Calculated properties

hybrid DFT (HSE06) predicts that Hf on Al's site next to Hf on Al's site in α-Al2O3 (R-3c) (charge +1, spin 1/2, about D3 symmetry, nucleus: O with 4 Al at 1.81 to 1.98 Å, 4.49 Å from the atom with the most spin, mean of 6 alike) has a principal component of A(¹⁷O) with the smallest absolute value of -0.86 MHz, a ¹⁷O HFC principal value A_ii (second largest in magnitude) of -0.89 MHz, a principal component of A(¹⁷O) with the largest absolute value of -1.62 MHz and a core contribution to the ¹⁷O Fermi contact term of 0.10 MHz.

r2SCAN ΔSCF on r2SCAN+rVV10 geometries gives an In atom (bonded to 2 C, and to F of the surface) of intact adsorbed InMe3 on fluorinated (1̄11) surface of monoclinic HfO₂ with 18.3 F atoms per nm² (areal coverage of 0.76 per square nanometer) (remark: its lab check passed, but had no case like this; the surface is metastable, as it has a lower form; partly dissociated, with a bond stretched by over 18%; its calibration, in a metal, may not carry over; at best metastable, as a reacted form is lower; a bond of the surface opens) an In 3d5/2 binding energy (referenced to the vacuum level of the adsorbate-free surface, calibrated to one measured line) of 452.19 eV.

DFT (r2SCAN) gives Cl on S's site in zinc-blende ZnS (F-43m) a Q_Bader(Cl), q = +1 of -0.66 e and a Q_Bader(Cl), q = -1 of -0.68 e.

PBEsol on HSE06 geometries predicts that interstitial H (charge +1; 0.9 Å into the amorphous SiO2 from the interface; nearest its centre are H at 0.0 Å, O at 1.0 Å and O at 1.7 Å) in a stack of a-HfO₂ on a-SiO₂ (remark: atoms' shifts narrowly missed their lab check; one small model of the interface) has a mean initial-state O 1s core-electron binding energy shift (ΔCEBE) induced by the defect on 2 atoms lying 2.9 Å from its centre, the higher in value of 2 classes at that radius of 0.57 eV, an initial-state Hf 4f BE with the defect minus that without it, for one atom 3.0 Å from the defect center of 0.48 eV, an initial-state Si 2p BE with the defect minus that without it, for one atom 3.1 Å from the defect center of 0.52 eV, an initial-state O 1s BE with the defect minus that without it, for one atom 3.2 Å from the defect center of 0.27 eV, an initial-state O 1s BE with the defect minus that without it, for one atom 3.3 Å from the defect center of 0.21 eV and an initial-state O 1s BE with the defect minus that without it, for one atom 3.4 Å from the defect center of 0.40 eV.

hybrid DFT (HSE06) gives a vacancy on the gallium sublattice adjacent to tin incorporated on the gallium sublattice in GaN (gallium(III) nitride) (charge 0, spin 1, about Cs symmetry, nucleus: N with 2 Ga at 1.88 Å and 1 Sn at 1.98 Å, 3.39 Å from the atom with the most spin) an isotropic hyperfine parameter A_iso of ¹⁴N of 2.94 MHz, a ¹⁴N anisotropic hyperfine constant b (A∥ = a + 2b) of 0.85 MHz, a ¹⁴N nuclear quadrupole coupling constant of -2.44 MHz, an asymmetry parameter of the electric-field-gradient (EFG) tensor of 0.61, a net unpaired spin inside the atomic Voronoi polyhedron of 0.034 electrons and a site-projected net spin of s character (PAW sphere) of 0.002 electrons.

DFT (r2SCAN) gives a Ga atom (bonded to 5 O; 3.67 Å from the defect) at an O vacancy (charge 0; the missing O was bonded to 3 Ga; nearest metals Ga at 1.4 Å, Ga at 1.6 Å, Ga at 2.3 Å, Ga at 3.1 Å and Ga at 3.6 Å) in amorphous Ga₂O₃ (a-Ga₂O₃) (remark: not checked against measurements; a learned potential made the glass; with the core hole its sign may differ) a Ga 1s XPS binding energy shift (initial-state approximation) referenced to the mean of all Ga sites in the defect-free film of -0.32 eV and a Ga 1s BE shift (initial state only, same atom, defective minus pristine) of 0.02 eV.

PBEsol on rescaled r2SCAN geometries gives the Cu_Rh-C_i pair in Rh (rhodium metal) (No. 225) (supercell with 108 lattice sites) (remark: not checked against measurements) a maximum binding energy among the configurations examined (attraction positive) of 0.150 eV.

PBEsol ΔSCF on r2SCAN+rVV10 geometries gives a C atom (bonded to O and S) of intact adsorbed COS on clean Ru(0001) (areal coverage of 0.99 per square nanometer) (remark: not checked against measurements; at best metastable, as a reacted form is lower) a C 1s CLS with the bare substrate's work function added, vs. gaseous COS (C site bonded to O and S) of -3.32 eV.

r2SCAN+rVV10 gives a single Pt atom adsorbed on the W(110) surface at a biaxial tensile strain of 1.5% a nearest-neighbour distance to W at the saddle point for the most facile hop of 2.46 angstrom, a z_TS − z_top(clean) for the lowest-barrier hop of 1.97 angstrom, a Bader charge at the saddle point of the lowest-barrier hop of -0.78 e and a size of the adatom's Hirshfeld spin moment at the activated state of the easiest hop of 0.00 Bohr magnetons.

r2SCAN-D4//ωB97X-D3(BJ) predicts that the gas-phase ligand exchange PtH(CH3)2Cp + SiH4 → PtH2(CH3)Cp + SiH3CH3 (remark: not checked against measurements) has an enthalpy of activation at 298 K (singlet pathway, from separated reactants) of 164.3 kJ mol⁻¹.

r2SCAN + harmonic transition-state theory predicts that a Si dangling bond (backed by two Si and one Ge, a model of the Pb1 centre) near the interface of SiO₂ on Si₀.₅Ge₀.₅(001) pseudomorphic to Si (1.0 Å into the Si0.5Ge0.5 from interface 1, total charge 0, reaction: Si-H → bare Si + H on a nearby anion) (remark: one path at one site in one model; only H's modes are counted, with one too many at the saddle; no tunnelling; the same calculation in HSE06 missed its lab check) has a forward kinetic isotope effect, k_H/k_D, at 125 °C of 0.6, a forward kinetic isotope effect, k_H/k_D, at 400 °C of 0.8, a hydrogen/deuterium rate ratio of the back reaction at 125 °C of 1.2 and a hydrogen/deuterium rate ratio of the back reaction at 400 °C of 1.1.

hybrid DFT (HSE06) predicts that an interstitial hydrogen atom in ordered AlSb₀.₅As₀.₅ (No. 115) (ordered alloy, chemical potentials referenced to the elemental phases) (remark: a lower state may be missing; not checked against measurements) has a formation energy with the Fermi level at midgap of 1.11 eV, an equilibrium charge state for a mid-gap Fermi level of -1 e, a defect formation energy of the +1 charge state for E_F at the valence band edge of 0.59 eV and a defect formation energy of the -1 charge state for E_F at the valence band edge of 1.79 eV.

r2SCAN+rVV10//rev-vdW-DF2 predicts that a Cp adlayer on Al-terminated Ni₂Al₃(101̄1) (surface cell area 1.21 nm²) (remark: not checked against measurements; a forced packing, past saturation) has an average formation energy per adsorbate with respect to CH₄ and H₂ gases, 5.8 adsorbates/nm² of 6.74 eV.

r2SCAN+rVV10 gives the clean Pd(111) surface after uptake of 15.3 O atoms/nm² (0.79 nm² surface cell) (remark: a rebuilt layer, which a real surface needn't reach; its electronic state is in doubt; r2SCAN+rVV10's magnetism here may be an artefact; this method missed its lab check on level shifts) a work function Φ of 6.57 eV and a shift in work function (ΔΦ) caused by the surface modification of 1.31 eV.

transition-state theory on rev-vdW-DF2//r2SCAN+rVV10 gives the reaction O-Zr(MeCp)2(OMe)* + O3 → O-Zr(MeCp)(OMe)(MeCpO3)* (oxidant's insertion; following O-H* + Zr(MeCp)2Me(OMe) → O-Zr(MeCp)2(OMe)* + CH4; the grafted Zr is bonded to one O of the surface) on α-cristobalite SiO₂(101) with single silanols (one OH per surface Si) at 4.9 per nm² (1.63 nm² surface cell) (remark: not checked against measurements; one determinant describes ozone poorly; this method's largest rise lies between other states) a log10 of the reaction rate per free site in s⁻¹ from the gas at 1 Torr and 400 °C of 4.7.

optB88-vdW//rev-vdW-DF2 gives the reaction MoHCp(CO)3* → MoH(CO)3* + (Cp)* on Mo(110) precovered with 11.4 O per nm² (surface cell area 1.75 nm²) (remark: the same calculation in rev-vdW-DF2 missed its lab check on clean surfaces' barriers; the layer has a lower arrangement that the search missed; the barrier may be far too high, as the path may not begin at the reactant's lowest pose; the layer rearranges into a higher form than its reference, and a lower one may exist; DFT didn't follow the whole path; the clean surface's value is doubtful) a difference in gas-referenced transition-state energy between the covered and clean surfaces (covered − clean) of 4.12 eV.

r2SCAN+rVV10 gives the reaction Si-O + NH3 → Si-NH2 + H-O of one molecule with one Si-O bond in amorphous TiSi2O6 (at one 1.64 Å bond picked for a low transition state, with the attacked Si bonded to 4 O, and the leaving O to 1 Si and 1 Ti at an angle of 140° to the bond, before the molecule comes) (remark: a learned potential made the glass) a net Bader charge of the silicon atom under attack of 3.25 e and a Bader charge of the leaving oxygen of -1.39 e.

r2SCAN ΔSCF on HSE06 geometries gives a Si atom (bonded to 4 O at 1.61 to 1.62 Å; bonded to the added O; 4.7 Å into the amorphous SiO2 from the interface) at interstitial O (charge -1; spin moment 1 μB; 4.1 Å into the amorphous SiO2 from the interface) in a stack of SiO₂-on-Si(001) system compressed by 1.5% along both in-plane axes (remark: atoms' shifts narrowly missed their lab check; one small model of the interface; the mean of any spin-split line; includes a wider rearrangement of the stack; atoms move off their sites; a lower structure may be missing; the frozen core made Si's shifts 12% too large in test molecules; includes this model's interface dipole; not converged with the cell's size) a Si 2p binding energy shift with respect to the average in the interior of defect-free silicon of 3.88 eV.

r2SCAN+rVV10 gives the band of the antisymmetric C-H stretch of CH2 bonded to C and Zn (mixed with the antisymmetric C-H stretch of CH3 bonded to C; one mode per cell) at the reacting site before the step ZnEt* → Zn* + Et* (earlier: ZnEt2 dissociates at its bond to Et) on bare Ir(111) (1.0 nm² cell) an avg. bond length (stretching bonds) of 1.095 angstrom.

RPBE//rev-vdW-DF2 gives the reaction Ni(tmeda)Cl2* + SiCl3* → Ni(tmeda)Cl* + SiCl4* on Ni/Si-terminated NiSi(010) (axes b < a < c) (tmeda: tetramethylethylenediamine) (remark: this method puts whole depositions too far uphill; may include a sideways shift of the top layer, which this method favours) a reaction energy at infinite separation of the adsorbed species of 0.14 eV.

RPBE gives a near-interfacial Si DB (back bonds to 2 O and 1 Si) in the SiO₂/Si₀.₇₅Ge₀.₂₅(110) structure with Si₀.₇₅Ge₀.₂₅ constrained in-plane to the Si lattice (1.4 Å into the amorphous SiO2 from interface 1, total charge 0, reaction: Si-Cl + H2O → Si-OH + HCl) (remark: one path at one site in one model; a higher saddle may be missing; not checked against measurements) a forward barrier height of 0.85 eV and a reverse barrier of 0.93 eV.

LAK on r2SCAN geometries gives an O atom (bonded to 1 In and 2 Ga; 2.71 Å from the defect) at interstitial H (charge -1; as a hydroxyl; nearest metals Ga at 2.6 Å, Ga at 2.6 Å, Ga at 2.8 Å, Ga at 2.8 Å and In at 3.0 Å) in amorphous In-Ga oxide (In:Ga = 1:5) (remark: such values missed their lab check; a learned potential made the glass; the structure isn't a minimum in HSE06; metals trap two of the electrons, and in HSE06 such forms are almost never as stable as charge +1; includes a lasting rearrangement of the glass) a ¹⁷O quadrupole coupling constant (C_Q) of -4.29 MHz.

DFT (r2SCAN) predicts that Ge at the Mo(110)/β-Si₃N₄(0001) coincidence interface (site of lowest segregation energy, one solute atom per 1.05 nm², near-coincidence match of 15:2 surface cells, in-plane rotation 19.5°, misfit accommodated by straining Si₃N₄ 3.6% and 1.5%) (remark: an idealized interface, with no sites tried inside the Si3N4) has a smallest Ge-Mo spacing around the Ge solute of 2.61 angstrom, a smallest Ge-N spacing around the Ge solute of 3.13 angstrom, a smallest Ge-Si spacing around the Ge solute of 3.46 angstrom, a QTAIM charge of the Ge solute of -0.45 e and a V_Voronoi of the Ge solute of 17.7 Å3.

r2SCAN+rVV10//rev-vdW-DF2 predicts that the reaction N2* → 2 N* on Si-terminated NbSi2(10-12) precovered with 5.9 N per nm² (surface cell area 1.53 nm²) (remark: not checked against measurements; the surface itself rearranges; the layer rearranges into a lower form than its reference) has a reaction energy at infinite separation of the adsorbed species of -1.20 eV.

LC-ωPBE-D3(BJ)/SMD//B3LYP-D4 gives the reaction H₂O + Ge(GeH₃)₃(OGeH₃) → GeH₄ + Ge(OH)(GeH₃)₂(OGeH₃) in aqueous solution (in pure water, 1 M undissociated molecules, continuum solvation only) (remark: checked against only a few measurements) a Gibbs free energy of reaction at 25 °C of -6.8 kJ mol⁻¹.

a mean-field microkinetic model on RPBE//rev-vdW-DF2 (worse than guessing on published processes) predicts that thermal ALD of MoSi2 on Mo/Si-terminated tetragonal MoSi2(110) from Mo(CO)6, then SiH3N(CH3)2 (doses: 10 Pa for 2 s then 100 Pa for 10 s, with 5 s purges) (remark: this model missed its lab check; growth from the precursor alone may be false; the model has no sink for the precursor's carbon, so any that stays limits growth; saturation is unsure, as dense layers rebuild the surface; no growth of MoSi2, with solid Si3N4 favoured; that may be false, as this functional puts deposition too far uphill) has a net growth per cycle (GPC) of Mo at 100 °C of 0.00 atoms/nm² and a net growth per cycle (GPC) of Si at 100 °C of 0.00 atoms/nm².

binary-encounter-Bethe (BEB) theory on G0W0 levels//ωB97X-D3(BJ) gives gaseous CHF3 (name: trifluoromethane) (remark: not checked against measurements) an electron-impact TICS at 500 eV of 3.33 Å² and an electron-impact TICS at 1000 eV of 2.13 Å².

PBEsol on HSE06 geometries predicts that scandium incorporated on the aluminum sublattice adjacent to calcium incorporated on the aluminum sublattice in AlN (aluminum nitride) (charge 0, spin 1/2, about C1 symmetry, nucleus: Sc with 5 N at 2.01 to 2.88 Å, part of the defect, 4.0 Å from the atom with the most spin) has a net unpaired spin inside the atomic Voronoi polyhedron of 0.003 electrons.

optB88-vdW//rev-vdW-DF2 predicts that the reaction Ti(CH3)2Cp2* → Ti(cyclo[CCHCHCHCH])(CH3)2(Cp)* + H* on Si-terminated C54-TiSi2(111) precovered with 7.7 CH3 per nm² (1.82 nm² cell) (remark: the same calculation in rev-vdW-DF2 missed its lab check on clean surfaces' barriers; the surface itself rearranges) has an E_TS − E_IS, with the adsorbed reactant as initial state of 2.85 eV and a transition-state level on the energy profile, with the gas-phase reactant as zero of 2.05 eV.

r2SCAN ΔSCF on r2SCAN+rVV10 geometries gives an F atom (in C5HF6O2; bonded to C; one of 6 alike) of reacted hexafluoroacetylacetone (enol) (split into C5HF6O2 (on In) and H (on O)) on fluorinated bixbyite In2O3(111), with 3.4 bridging F per nm² (coverage 0.56 per nm²) (remark: not checked against measurements; other products may be lower) a F 1s binding energy shift with respect to F bonded to C in Hhfac vapor, average of 6 like atoms of -0.88 eV, an initial-state part of the F 1s shift (relative to F bonded to C in gaseous Hhfac, a mean over 6 such atoms) of 0.09 eV and a final-state (screening) part of the F 1s shift (relative to F bonded to C in gaseous Hhfac, a mean over 6 such atoms) of -0.97 eV.

DD-PBE0 on r2SCAN+rVV10 geometries predicts that 16-formula-unit rock-salt MgO supercell with 1 Sc_Mg and 1 Li_Mg (minimum-energy configuration among those examined, no residual stress, sp. gr. I4/mmm) (remark: not checked against measurements) has a calculated bandgap of 8.02 eV.

hybrid DFT (HSE06) predicts that Mo on Ti's site in rutile TiO2 (P42/mnm) (charge -1, spin 3/2, about D2h symmetry, nucleus: O with 2 Ti at 1.91 Å and 1 Mo at 2.05 Å, 2.05 Å from the atom with the most spin, mean of 2 alike) has a ¹⁷O hyperfine coupling (A_xx + A_yy + A_zz)/3 of 4.13 MHz, an anisotropic part b of the ¹⁷O hyperfine interaction (A∥ = a_iso + 2b) of -0.72 MHz, a ¹⁷O C_Q of -1.60 MHz, an asymmetry parameter of the electric-field-gradient (EFG) tensor of 0.83, a net unpaired spin inside the atomic Voronoi polyhedron of 0.050 electrons and a site-projected net spin of s character (PAW sphere) of -0.002 electrons.